DFT results

According to PBEsol, the band of the symmetric Si-Cl stretch of Cl bonded to Si (mixed with the motion of the slab's own bonds; Si-Si stretch of Si bonded to three Cl and Si; one mode per cell) at the reacting site after the step SiHCl3(g) → SiCl3* + H* (at the two atoms of one dimer (bare Si and bare Si)) on clean, 2×1-reconstructed (001) face of silicon (2.4 nm² cell) (remark: not checked against measurements; the product may have lower forms; less sure, as it couples to atoms that were held) has a surface-normal component of the infrared intensity per cell of 3.9 km/mol.

According to optB88-vdW on rev-vdW-DF2 geometries, an ordered monolayer of the thiol C12H26S (R-SH → RS* + ½ H2, R = dodecyl) on (111) face of bare silver (3.97 molecules per nm², 2 per cell) (remark: this kind of calculation missed its lab check; without the metal adatoms that real thiolates bind; such changes were mostly too negative; noisy by about 0.05 eV) has a coating-induced work function change of -0.73 eV.

According to HSE06-D3(BJ)//r2SCAN+rVV10, tetrakis(dimethylamido)hafnium adsorbed on a full inhibitor layer of (dimethylamino)trimethylsilane (bound by SiMe3(NMe2) + H* → SiC3H9* + C2H7N; 3.4 per nm²), less one molecule per cell, on amorphous InGaZnO₄ surface bearing 6.9 OH groups per nm² (1.16 nm² cell) (remark: not checked against measurements; one patch of a glass that a learned potential made; the slab has a lower form) has an E_ads of the molecule (negative = bound) of -0.88 eV.

At the r2SCAN+rVV10//rev-vdW-DF2 level, MoO2Cl adsorbed on Si-terminated Mo5Si3(110) (remark: the same calculation in rev-vdW-DF2 missed its lab check) shows a ΔE_ads (negative for stable adsorption) of -4.36 eV and a ΔEf [Mo(s), HCl(g), H₂O(g), H₂(g) reference] of -2.42 eV.

According to ωB97M-V/SMD//B3LYP-D4, the reaction of the HF₂⁻ anion with Zr(OH)₃–OZr(OH)₃ (model compound for ZrO₂) that cleaves the Zr–O linkage in water (3 further explicit waters, etchant at 1 mol/L, a path on which the metal first binds the new group) (remark: this method missed its lab check; includes the metal's uptake of water; the metal may hold too few waters; forms with a further bridge, which can be much lower, were left out) has an electronic energy of the third intermediate relative to the separated reactants (with the bond whole and a new group other than water on the metal) of -216.2 kJ/mol, an electronic energy of the fourth transition state relative to the separated reactants (2 H transfers) of -154.5 kJ/mol, an electronic energy of the fourth intermediate relative to the separated reactants (with the bond whole and a new group other than water on the metal) of -177.0 kJ/mol, an electronic energy of TS5 (Zr–O bond cleavage) relative to the separated reactants of -155.6 kJ/mol and an electronic energy of the post-reaction complex with respect to the separated reactants of -186.0 kJ/mol.

At the r2SCAN+rVV10 level, Y- and Ta-codoped o-HfO₂ (Pca2₁), Y at 12.5% and Ta at 12.5% of the cation sublattice (stress-free, one quasi-random Hf24Y4Ta4O64 cell, uniform polarization reversal through the tetragonal structure) (remark: not checked against measurements) shows a polarization reversal barrier of 58.3 meV per formula unit, an energy offset of the reversed-polarization state from the starting state, without dopant migration of -2.4 meV per formula unit and a c-axis spontaneous polarization, half the polarization change on switching of 53.2 μC cm⁻².

At the r2SCAN-D4//ωB97X-D3(BJ) level, gaseous Mo(NCMe)⁻ (sextet, anion of: (acetonitrile)molybdenum) (remark: the quartet is spin-contaminated, so the true gap may differ much; a ground state's spin is unsure) shows an electronic energy of the quartet relative to the sextet of 0.15 eV.

According to r2SCAN+rVV10, tricarbonyl(trimethylenemethane)ruthenium adsorbed on a full inhibitor layer of acetylacetone (enol) (bound by Hacac + NH2* → C5H7O2* + NH3; 3.4 per nm²) on amorphous Si₃N₄ film surface with NH₂ and NH site densities of 4.3 and 4.3 nm⁻², respectively (1.16 nm² cell) (remark: one patch of a glass that a learned potential made; the slab has a lower form) has a smallest adsorbate–inhibitor H–H separation of 2.27 Å, a z(Ru, precursor) − z(top heavy atom, undisturbed layer) of 2.2 Å and a Bader net charge of the adsorbate of 0.00 e.